First-principles data

Task: estimate the r²SCAN result for the Sn3K2Te5(100) surface (C2/m) (13.6 Å thick film).
Answer: calculated minimum direct energy gap 0.517 eV

Q: What does HSE06 give for the Al4PAs2Sb(100) surface (I-42m) (11.5 Å thick film)?
A: The calculated minimum direct energy gap is 1.054 eV.

Q: What does PBEsol give for ZnHgTe2 (I-42d) (remark: doubtful: the gap is so narrow that the bands may be crossed or inverted)?
A: The calculated minimum direct energy gap is 0.143 eV.

Task: estimate the HISS result for nickel disulphide (NiS2) (P21/c).
Answer: calculated minimum direct energy gap 2.371 eV

Q: What does HSE06 give for Hg4MgSTe4 (I-4m2)?
A: The calculated minimum direct energy gap is 0.500 eV.

Q: What does HSE06 give for the SnSi3C2Ge2(110) surface (Fmm2) (4.9 Å thick film)?
A: The calculated minimum direct energy gap is 1.390 eV.

Task: estimate the TASK result for RbAu3Si (R3m).
Answer: calculated minimum direct energy gap 0.561 eV

Q: What does HLE16 give for Pb4GeTe5 (R-3m)?
A: The calculated minimum direct energy gap is 1.307 eV.

Q: What does LDA give for zinc monoxide (ZnO) (I4/m)?
A: The calculated minimum direct energy gap is 1.052 eV.
Experiment gives ZnO (P63mc) a band gap of 3.2 eV (300 K).

Task: estimate the r²SCAN result for a sheet of Au2BrI (P42cm) (1 layer).
Answer: calculated minimum direct energy gap 2.330 eV

Q: What does r2SCAN+D3(BJ) give for a free-standing 2D crystal of Pt3TeS2Se3 (Cm) (1 layer thick)?
A: The calculated minimum direct energy gap is 1.514 eV.

Task: estimate the PBEsol result for perovskite GaYO3.
Answer: calculated minimum direct energy gap 4.008 eV

Task: estimate the PBEsol result for Ga5N2P2As (Imm2).
Answer: calculated minimum direct energy gap 0.442 eV

Task: estimate the PBEsol result for the (010) surface of Pb3SnSSe3 (Cm) (4.2 Å film).
Answer: calculated minimum direct energy gap 1.503 eV

Q: What does PBEsol give for the GeSi2O6(001) surface (C2/c) (9.0 Å thick film)?
A: The calculated minimum direct energy gap is 2.296 eV.

Task: estimate the HSEsol result for the Sr3AsSb(100) surface (Pmmn) (9.5 Å thick film).
Answer: calculated minimum direct energy gap 0.818 eV